- VN (space group Fm-3m), in shear on (001) along [110], other stresses relaxed: DFT-r2SCAN (remark: this method missed its lab check; in r2SCAN the structure is unstable, or nearly so, even before it's strained; run without spin, though a magnetic state lies lower at the highest stress; earlier instabilities weren't tested) τ_ideal (true shear stress, first peak) 34.1 GPa, theoretical strength as a fraction of the shear modulus (τth/μ) 0.229
- rutile TiO₂ (space group P4₂/mnm), substitutional Zn on the Ti site, charge -1, spin 1/2, about Cs symmetry, nucleus: Ti with 6 O at 1.85 to 2.09 Å, 2.09 Å from the atom with the most spin: DFT-HSE06 (remark: this charge is never the stable one) net p-electron spin within the atom's projector augmented-wave sphere -0.003 electrons, integrated d spin density inside the atomic PAW sphere -0.022 electrons
- surface-bound acetylacetonato ligands on Al-terminated Ni₂Al₃ (101̄1), 1.21 nm² cell, acac: acetylacetonate: optB88-vdW//rev-vdW-DF2 (remark: not checked against measurements; the surface itself rearranges; a forced packing, past saturation) mean formation energy per adsorbate at 5.0 per nm², referenced to CH₄(g), H₂O(g) and H₂(g) 3.94 eV
- an N vacancy near the interface of Si3N4 on GaN(1-100), 1.6 Å into the GaN from interface 2, at a site bonded to 4 Ga: DFT-HSE06 (remark: one site in one model; not converged with the cell's size; this method missed its lab check) effective correlation energy U for defect charge q = +2 -0.15 eV